Simulation summary

GGA-PBEsol predicts that orthorhombic Fe₆Al₃VSi₂ (#65) (+0.8% uniaxial strain along [001]) (remark: without LO-TO splitting) has a top zone-centre optical mode of 396 1/cm.
LDA gives rhombohedral Hf₃Al₄B₂ (#155) a ΔHf of -0.25 eV per atom.
GGA-PBEsol predicts that CaHfSe3 (P-1) has a bulk modulus K of 34 GPa.
r2SCAN+rVV10 predicts that cubic LiBa₂TiO₆ (#225) (remark: doubtful) has a volume of 13.1 Å3/atom.
HSE gives tetragonal ordered FeSn₀.₅Ge₀.₅ (#123) a volume of 13.1 Å3/atom.
rMS-RPBEl predicts that cubic Ba₃GaO (#221) has a volume of 32.9 Å3/atom.
CAM-B3LYP predicts that monoclinic CsNaCdO₂ (#12) has a volume of 19.1 Å3/atom.
GGA-PBEsol gives TiRhAg2 (I4/mmm) a frequency of the lowest Γ-point optical mode (negative values denote imaginary frequencies) of 78.74 1/cm.
HSEsol predicts that orthorhombic Ti₃Ir (#71) has a D(E) averaged from about 0.2 eV below to about 0.2 eV above EF of 0.723 states/eV per atom and a ⟨vF⟩ of 3.617 10⁵ m/s.
MACE-MPA-0 (machine-learned potential) predicts that monoclinic Cu₂CdGeSe₃Te (#8) (+1% uniaxial strain along [010]) has a frequency of the lowest Γ-point optical mode (negative values denote imaginary frequencies) of 45.42 1/cm.
HSE gives tetragonal ZrNb₂N (#129) a frequency of the lowest Γ-point optical mode (negative values denote imaginary frequencies) of 85.51 1/cm.
mBEEF gives hexagonal ordered EuCuSi₀.₅Ge₀.₅ (#187) a volume of 21.2 Å3/atom.
GGA-PBEsol predicts that rhombohedral In₄AlN₄Sb (#160) (remark: without LO-TO splitting) has a top zone-centre optical mode of 736 1/cm.
GGA-PBEsol predicts that tetragonal CsNa₄CuO₂Se (#123) (remark: without LO-TO splitting) has a top zone-centre optical mode of 652 1/cm.
SG4 gives tetragonal Ta₂H (#141) a ΔHf of -0.13 eV per atom. Measurements on Ta2H (phase not stated) find a formation enthalpy of -32.6 kJ/mol (single crystal, 298 K).
HSEsol gives tetragonal NbIrCo₂ (#123) (-0.8% biaxial strain in the (110) plane) a calculated bandgap energy of 0.00 eV.
HSE predicts that orthorhombic TiCuZnAl (#47) (on the lattice of TiAuZnAl) has a D(E) averaged from about 0.2 eV below to about 0.2 eV above EF of 0.617 states/eV per atom and a ⟨vF⟩ of 4.118 10⁵ m/s.
HSE predicts that Ca6ZrSe8 (Fm-3m) (at 1 GPa) has a volume of 26.8 Å3/atom.
r²SCAN predicts that orthorhombic ordered W₀.₅Mo₀.₅ (#65) has a ΔHf of 0.00 eV per atom.
GAM gives Au6BSn2 (Fm-3m) a bulk modulus K of 79 GPa.
HSE gives tetragonal CaCo₂SiP (#107) a ΔHf of -0.58 eV per atom.
TASK predicts that monoclinic GeSi₃C₃Sn (#8) has an electron effective mass m* of 0.23 m₀.
r2SCAN+SOC gives Y2SiTe (P4/mmm) a ΔHf of -1.20 eV per atom.
r²SCAN predicts that triclinic ordered Cr₄Al₀.₅In₀.₅ (#2) (remark: not the ground state; doubtful) has a ρ of 7.449 g/cm³, a mean nearest-neighbor separation of 2.453 angstrom, a unit-cell parameter a of 4.843 angstrom, a lattice parameter b of 4.846 angstrom, a c-axis length of 5.822 angstrom and an average distance from Al to its 14 nearest neighbors of 2.710 angstrom.
HSE predicts that trigonal Sr₂MgS₃ (#164) has a calculated lowest direct band-gap energy E_dir of 4.101 eV.
LDA gives tetragonal Y₃IrZn₂ (#123) a D(E) averaged from about 0.2 eV below to about 0.2 eV above EF of 0.699 states/eV per atom.
PET-OMAD-S (machine-learned potential) gives antiperovskite Sr₃PbO (+2% biaxial strain in the (110) plane, other dimensions held) (remark: without LO-TO splitting) a top zone-centre optical mode of 231 1/cm.
WC gives Co4Ni4AsP3 (I4mm) (at 10 GPa) a D(E) averaged from about 0.4 eV below to about 0.4 eV above EF of 0.382 states/eV per atom.
GGA-PBEsol gives rhombohedral Ta₂V₃W (#166) (remark: without LO-TO splitting) a top zone-centre optical mode of 400 1/cm.
HSE gives trigonal KCdTlCl₆ (#149) a ΔHf of -1.25 eV per atom.
GGA-PBEsol predicts that cubic Cs₃TeO₄F (#215) has a frequency of the lowest Γ-point optical mode (negative values denote imaginary frequencies) of 30.45 1/cm.
r²SCAN gives Re6AlGe (Pm-3) a ρ of 17.31 g/cm³, a mean nearest-neighbor separation of 2.510 angstrom, a unit-cell parameter a of 4.887 angstrom and a ⟨d⟩ from the Re site to its 14 NNs of 2.840 angstrom.